| Formula | Symmetry | System | Method | Remark | Result |
|---|---|---|---|---|---|
| SrAuGa | P-6m2 | - | r²SCAN | - | principal EFG component V_zz at the Au site 37.9 ×10²¹ V/m²; η of the EFG at Au 0.00 |
| La2PtAl6 | P-3m1 | - | r²SCAN | - | principal EFG component V_zz at the Pt site -3.45 ×10²¹ V/m²; η of the EFG at Pt 0.00 |
| Cs2PoBr6 | Fm-3m | - | r²SCAN+rVV10 and r²SCAN | - | valence-band Fröhlich constant 5.39; hole-polaron binding energy E_b 84 meV |
| La5Ga2Te | I4/mcm | - | r²SCAN | - | K/μ 2.07 |
| ZrCu | Cm | - | r²SCAN | - | magnetic Curie temperature 6.2 K; mean-field critical temperature 8.1 K; paramagnetic Curie–Weiss temperature 7.9 K; magnon bandwidth W 38 meV |
| indium niobate | C2/m | Cl-for-O substitution (Cl_O), Wyck. 4i, x/a = 0.13, y/b = 0, z/c = 0.99 | r²SCAN with HSE06 band edges | further charges may be stable | (+/0) defect level below the bottom of the conduction band 1.06 eV |
| Mn2SnS4 | Cmmm | - | r²SCAN with spin–orbit coupling | - | magnetocrystalline anisotropy constant 0.0008 MJ/m³; MCA energy 0.0003 meV per magnetic atom |
| LaZr2Zn | P4mm | - | r²SCAN | - | interstitial electron count per f.u. 0.18 |
| chalcopyrite ZnGeP2 | I-42d | - | HSE06 with spin–orbit coupling | - | intrinsic thermopower at 900 K -10 μV K⁻¹ |
| Ba2AgSi3 | Fddd | - | r²SCAN with spin–orbit coupling | The undoped crystal's own electrons and holes change the coefficient by 10 μV/K or more up to 10¹⁹ per cm³ at 300 K, up to 10²⁰ at 600 K and up to 10²¹ at 900 K, and the second set's often at heavier doping and lower temperature too. Those values, of which some even have their sign reversed, hang on the gap, and on giving electrons and holes the same relaxation time. r2SCAN usually makes a gap too narrow | S_a (undoped, 300 K) -20 μV K⁻¹ |
| tin(IV) sulfite | P21/c | Sb-for-Sn substitution (Sb_Sn), defect formation energy minimized over growth conditions | r²SCAN with HSE06 band edges | - | energy of formation for net charge +1 with the electron chemical potential at the VBM -0.88 eV |
| Cr2FeNi | Cmm2 | - | r²SCAN | - | nearest-neighbour bond length d(Fe–Ni) 2.41 Å; distance between nearest chromium atoms 2.49 Å; nearest-neighbour bond length d(Cr–Ni) 2.49 Å |